Simulation summary

Au3Pd2Y3 (space group P-62m) by r²SCAN → width of hyperbolic range 0.00 eV, mean interband ε2 from 800 to 2500 nm 35
MgBiCsI6 (space group P312) by r2SCAN+rVV10 → field gradient Vzz (I) 29.6 ×10²¹ V/m², field gradient's asymmetry (I) 0.94, quadrupole coupling size (I) 493 MHz, highest NQR line (I) 132 MHz
ReFrBr6 (space group C2/c) by r2SCAN+rVV10 → states at the Fermi level 0.55 per eV per atom
AgSc2 (space group Cmcm) by r²SCAN → resistivity times mean free path along worst axis 17.1 ×10⁻¹⁶ Ω m²
K2H6TeO10Se (space group C2/c) by r²SCAN → energy above hull 0.0 meV/atom, cohesive energy 3.67 eV/atom, density 3.05 g/cm³, formation energy with spin-orbit coupling -1.222 eV/atom
GaAg2La8 (space group C2/m) by r²SCAN → unscreened plasma energy of free electrons 2.45 eV, least unscreened plasma energy over polarisations 2.35 eV, lowest plasmon 10.95 eV, plasmonic quality −ε1/ε2 at 633 nm 0.53, sunlight absorbed by an opaque piece 33 %, daylight through a 10 nm film 23 %
Cu (space group Fm-3m) by r²SCAN → shear modulus 57.5 GPa, Young's modulus 154 GPa, Poisson ratio 0.34, density 9.22 g/cm³, hydrostatic bulk modulus 163 GPa, universal anisotropy index 1.8; vs experimental value: shear modulus = 48 GPa (polycrystal, 293 K), Young's modulus = 130 GPa (fcc), Poisson's ratio = 0.35 (fcc, 293 K), density = 8.9 g/cm³ (fcc, 298 K), bulk modulus = 142 GPa (fcc)
UKRb2Cl6 (space group C2/m) by HSE06 → calculated band gap 2.8 eV